DFT results

We ran ωB97M-V//ωB97X-D3(BJ) on the gas-phase dissociation MoCl3(OtBu) → MoCl2(OtBu) + Cl (remark: not checked against measurements) and found that its bond dissociation energy D_0 is 3.35 eV.
We ran B2GP-PLYP-D3(BJ)//ωB97X-D3(BJ) on the gas-phase dissociation InH(NH2)2 → In(NH2)2 + H (remark: not checked against measurements) and found that its bond dissociation energy D_0 is 2.94 eV.
We ran CCSD(T)//ωB97X-D3(BJ) on the gas-phase dissociation InMe(OiPr) → In(OiPr) + CH3 (remark: not checked against measurements) and found that its bond dissociation energy D_0 is 0.59 eV.
We ran CCSD(T)//ωB97X-D3(BJ) on the removal of one hydrogen atom from an isolated BHF molecule to leave BF (remark: not checked against measurements) and found that its bond dissociation energy D_0 is 1.95 eV.
When the gas-phase dissociation ZnMe(NEt2) → ZnMe + NEt2 is calculated with r2SCAN-D4//ωB97X-D3(BJ) (remark: not checked against measurements), the bond dissociation energy D_0 is 2.88 eV.
When the gas-phase dissociation GaMe(OSiMe3) → Ga(OSiMe3) + CH3 is calculated with B2GP-PLYP-D3(BJ)//ωB97X-D3(BJ) (remark: not checked against measurements), the bond dissociation energy D_0 is 0.76 eV.
We ran CCSD(T)//ωB97X-D3(BJ) on the gas-phase dissociation AlMe(OSiMe3) → AlMe + OSiMe3 (remark: not checked against measurements) and found that its bond dissociation energy D_0 is 4.27 eV.
When the gas-phase dissociation SbMe2 → SbMe + CH3 is calculated with r2SCAN-D4//ωB97X-D3(BJ) (remark: not checked against measurements), the bond dissociation energy D_0 is 2.10 eV.
When the removal of one fluorine atom from an isolated HCOF molecule to leave HCO is calculated with PBE0-D3(BJ)//ωB97X-D3(BJ) (remark: not checked against measurements), the bond dissociation energy D_0 is 5.10 eV.
When the removal of PH3 from gaseous InCl2(PH3) to leave InCl2 is calculated with PBE0-D3(BJ)//ωB97X-D3(BJ) (remark: not checked against measurements), the bond dissociation energy D_0 is 0.48 eV.
We ran CCSD(T)//ωB97X-D3(BJ) on the gas-phase dissociation Sr(OH) → Sr + OH (remark: not checked against measurements) and found that its bond dissociation energy D_0 is 4.03 eV.
When the gas-phase dissociation BMe3(NCMe) → BMe3 + MeCN (NCMe: acetonitrile) is calculated with r2SCAN-D4//ωB97X-D3(BJ) (remark: not checked against measurements), the bond dissociation energy D_0 is 0.19 eV.